First-principles data

Compound; System; Method; Remark; Result
a 5-atom Al cluster on Ru(0001); lowest form found, unreacted with the surface; RPBE; the same calculation in r2SCAN+rVV10 missed its lab check; "binding energy per atom relative to isolated adatoms (positive = bound) 0.21 eV; energy per atom above the bulk-metal reference -0.78 eV; E_bind per atom, free-atom reference (positive = stable) 3.94 eV; fragmentation energy into adsorbed clusters of 3 and 2 atoms 0.52 eV"
gaseous B(OEt)2⁻; singlet, anion of: diethoxoboron; ωB97X-D3(BJ); -; zero-point vibrational energy (ZPVE) 3.908 eV
clean NiSi(010) (Pnma setting, b the shortest axis); "N atom (bonded to 2 C and Si; one of 2 alike) of intact adsorbed SiH(NMe2)3, 0.89 nm⁻² coverage"; RPBE ΔSCF on r2SCAN+rVV10 geometries; "its lab check passed, but had no case like this; the thin slab distorts; the surface is metastable, as it has a lower form; at best metastable, as a reacted form is lower; the hole is probably overscreened in this small cell"; BE(N 1s) relative to the Fermi edge with single-line experimental calibration 398.85 eV
amorphous HfO2 surface bearing 6.7 OH groups per nm²; "reaction O-H* + HfCp(NMe2)3 → O-Hf(C5H5)(NMe2)2* + HNMe2 (HfCp(NMe2)3 = (cyclopentadienyl)tris(dimethylamido)hafnium) at a full inhibitor layer of benzenethiol (bound by PhSH + OH* → C6H5S* + H2O; 4.2 per nm²), less one molecule per cell,, 1.19 nm² supercell"; optB88-vdW//r2SCAN+rVV10; "not checked against measurements; a surface atom is drawn up, over an unknown barrier; one patch of a glass that a learned potential made"; "ΔE_r for forming the adsorbed products from the non-interacting reactants -0.99 eV; overall reaction energy, separated reactants to separated products -0.42 eV"